Calculated properties

Formula	Space group	Case	Method	Result
rhombohedral ordered Sn₀.₂₅Si₀.₂₅Ge₀.₅	R3m	Bi substitutional on Sn (BiSn), 14.3% Bi	PBE	lattice constant a 4.192 Å; lattice constant c 20.73 Å; mean distance from the doped site to its 4 nearest neighbours 2.759 Å; change in volume per atom 1.883 %
hexagonal Re₂C	P6₃/mmc	-	PBEsol	density of states within about 0.4 eV of the Fermi level 0.254 states/eV per atom